Within GGA-PBEsol, ordered Ga0.75Al0.25N (space group P-43m) is found to have a lowest optical phonon at the zone centre (negative if imaginary) of 189.1 cm⁻¹, a mean lattice thermal conductivity at 300 K of 117.5 W/(m K) and a mean lattice thermal conductivity at 300 K with a single isotope of each element of 130.2 W/(m K).
Al3BP3Sb (space group P3m1) (pressure: 6 GPa) was studied in GGA-PBEsol, where its lowest optical phonon at the zone centre (negative if imaginary) equals 33.34 cm⁻¹.
Within GGA-PBEsol, Bi6Ga5In (space group P3m1) (biaxial ε∥ = -3%, (0001) plane) is found to have a lowest optical phonon at the zone centre (negative if imaginary) of 17.35 cm⁻¹.
Within PET-OMat-S (machine-learned potential), AgTi4SiN2 (space group P-6m2) is found to have a lowest optical phonon at the zone centre (negative if imaginary) of 74.28 cm⁻¹.